{"formula": "magnesium platinum aluminum silicide (Mg2Pt4AlSi3)", "sg": "P-4m2", "xc": "r2SCAN", "N(E) within ~0.4 eV of EF [states/eV per atom]": 0.383}
{"formula": "ordered CaBiO2I0.25Br0.25Cl0.5", "sg": "Cm", "xc": "r2SCAN", "electron effective mass [m_e]": 0.71}
{"formula": "Ti7WC6N2", "sg": "Pm", "xc": "r2SCAN", "N(E) within ~0.4 eV of EF [states/eV per atom]": 0.299}
{"formula": "potassium barium cadmium telluride (K2BaCd2Te4)", "sg": "C2/m", "case": "(010) surface, 9.2 Å thick film", "xc": "PBEsol+D3(BJ)", "CBM depth below vacuum [eV]": 2.70}
{"formula": "tetragonal strontium cobalt tungstate", "case": "(100) surface, 5.5 Å thick film", "xc": "r²SCAN+rVV10", "remark": "not the ground state", "magnetization M [Bohr magnetons per atom]": 0.30}
{"formula": "Ni2SnTe2", "sg": "P63/mmc", "case": "sheet, 1 layer", "xc": "HSE06+D3(BJ)", "computed bandgap [eV]": 0.00}
{"formula": "Nb2PdSi2", "sg": "P4/mbm", "case": "(100) surface, 12.8 Å film", "xc": "HSE06", "work function Φ [eV]": 3.74}
{"formula": "intermetallic Zr2ZnIn", "sg": "Pmmm", "xc": "LDA", "N(E) within ~0.2 eV of EF [states/eV per atom]": 0.761, "average Fermi velocity [10⁵ m/s]": 3.442}